According to DFT-HSE06, a (10-11)-cut slab of Ag4Au (approximately 10 Å thick, {733} in cubic notation, with indium replacing the outermost silver) has a density of states within about 0.2 eV of the Fermi energy of 0.240 states/eV per atom. According to DFT-r2SCAN, a (101)-oriented surface of Bi4Ti (P4/mcc, No. 124) (8.9 Å slab) (remark: doubtful: the average over energy may be far from the value at the Fermi level itself, and can even change the other way) has a density of states within about 0.2 eV of the Fermi energy of 0.522 states/eV per atom. At the DFT-r2SCAN level, the (100) surface of Rh3Sn4 (C2/m) (12.5 Å film) shows a density of states within about 0.2 eV of the Fermi energy of 0.446 states/eV per atom. At the r2SCAN+SOC level, Pt5Ti (Cmmm, No. 65) shows a density of states within about 0.2 eV of the Fermi energy of 0.742 states/eV per atom.